Compound  Space group  Case  Theory  Result
NiCoFe5  #8  -1.5% biaxial strain in the (100) plane  MEAM (force field)  strain energy 3.093 meV/atom; half-trace of the in-plane stress tensor (compression negative) -2.656 GPa
ordered Sn0.25Si0.75O2  #71  -1.5% uniaxial strain along [100]  MACE-MPA-0 (machine-learned potential)  strain energy 3.117 meV/atom; σ_uniaxial (tensile > 0) -7.284 GPa